| Crystal | System | Functional | ZPE correction to the pre-reaction adsorption energy [eV] |
|---|---|---|---|
| α-cristobalite SiO2(101) with 4.9 single silanols per nm² | reaction Zn-O-H* + SiCl4 → Zn-O-SiCl3* + HCl (next cycle's ligand exchange; following O-H* + ZnMe2 → O-ZnMe* + CH4 and then O-ZnMe* + H2O → O-Zn(OH)* + CH4; the grafted Zn is bonded to one O and one OH of the surface), 1.63 nm² cell | r2SCAN+rVV10 | 0.01 |